cyclo-CCH2CH2CH(O)CHCH2CH2CH_ads at the Ru(0001) surface by RPBE//rev-vdW-DF2 (remark: the same calculation in rev-vdW-DF2 missed its lab check) → formation energy (against H2O(g), CH4(g) and H2(g)) 10.00 eV
aqueous cleavage of the Si-H bond of Si(SiH3)3-H (a cluster model of silicon) by F⁻ with NH4⁺, explicit solvation by 3 extra waters, 1 molar etchant in preassociated form, associative channel by PBE0-D3(BJ)/SMD//B3LYP-D4 (remark: this method missed its lab check; the change with temperature is unreliable) → log10 of the Eyring rate per bond in s⁻¹ (80 °C, 1 mol/L of preassociated etchant) -2.8